Calculated properties

crystal	symmetry	system	method	remark	result
the gas-phase ion-pair formation e⁻ + IrCp(NMe3) → Ir(NMe3)⁺ (rearranged) + Cp⁻ + e⁻	-	-	ωB97M-V//ωB97X-D3(BJ)	not checked against measurements	minimum energy thermochemically required for the reaction at 0 K 7.63 eV
hydroxylated monoclinic HfO2(-111), with 2.3 terminal OH and 2.3 bridging OH per nm²	-	C atom (in C13H17Hf; bonded to H, 2 C and Hf; one of 8 alike) of the adsorbed product of the step O-H* + Hf(MeCp)2Me(OMe) → O-Hf(MeCp)2Me* + MeOH, coverage 0.76 per nm²	HSE06 ΔSCF on r2SCAN+rVV10 geometries	its lab check passed, but had no case like this; the product may have lower forms	C 1s core-level binding energy (CLBE, from the surface's pre-adsorption vacuum level, aligned to one measured peak) 289.59 eV
Cu2ScSi2	I4/mmm	-	PBEsol	not checked against measurements	ballistic conductance per unit area across the (001) plane 0.409 ×10¹⁵ S/m²; ballistic conductance per unit area across the (100) plane 0.425 ×10¹⁵ S/m²; ballistic conductance per unit area across the (110) plane 0.410 ×10¹⁵ S/m²; ballistic conductance per unit area across the (101) plane 0.428 ×10¹⁵ S/m²; ballistic conductance per unit area across the (111) plane 0.409 ×10¹⁵ S/m²; ⟨G/A⟩ in the ballistic limit, averaged over all plane normals 0.422 ×10¹⁵ S/m²
Si	-	carbon substitutional complexed with fluorine at an interstitial site (C_Si–F_i), Q = 0, S = 1/2, point group ~Cs	r2SCAN on HSE06 geometries	this charge is never the stable one; probably depends on the cell's size	total spin population on the C atoms 0.03 electrons; total spin population on the F atoms 0.02 electrons; total spin population on the Si atoms 0.95 electrons
substitutional defect Sn_Se in an unsupported 2H-MoSe2 sheet one monolayer thick	-	-	HSE06	a lower bound, as the guest's own compounds aren't counted; not checked against measurements	formation enthalpy of the neutral defect, ΔHf(q = 0), Mo-rich, Sn chemical potential set by α-Sn 1.62 eV; formation enthalpy of the neutral defect, ΔHf(q = 0), Se-rich, Sn chemical potential set by α-Sn 2.78 eV
amorphous mixed oxide of indium, gallium and zinc in the atomic proportions 2:1:3	-	Zn atom (bonded to 4 O at 1.89 to 2.06 Å), quenched structure 1, no defects	LAK on r2SCAN geometries	such values missed their lab check; a learned potential made the glass	⁶⁷Zn NMR quadrupolar coupling parameter C_Q 32.9 MHz
reaction TiCpNCl2* → TiCpCl2* + N* on N/Ti-terminated TiN(100)	-	-	harmonic transition-state theory on optB88-vdW//rev-vdW-DF2	the same calculation in rev-vdW-DF2 missed its lab check on barriers; DFT didn't follow the whole path	log10 kf(200 °C) in s⁻¹ -10.3; log10 kf(300 °C) in s⁻¹ -6.5; log10 kf(400 °C) in s⁻¹ -3.9; log10 of the reverse reaction rate per site in s⁻¹ at unit coverages and 300 °C 8.9
a-InGaZnO4 (cooled at 270 K/ps) with interstitial O	-	at a site where it rests at charge 0 as a peroxide ion, with O bonded to Ga at 2.05 Å, and O bonded to Zn at 1.98 Å, In at 2.28 Å, In at 2.29 Å	HSE06 (relaxed in HSE06)	a learned potential made the glass; not checked against measurements, and a related check on crystals missed; one site in one model; includes a lasting rearrangement of the glass; a lower form of another sort isn't counted	transition level ε(0/-) measured down from the CBM 0.93 eV; transition level ε(-/2-) measured down from the CBM 1.53 eV; transition level ε(0/-) measured from the VBM 1.61 eV; transition level ε(-/2-) measured from the VBM 1.01 eV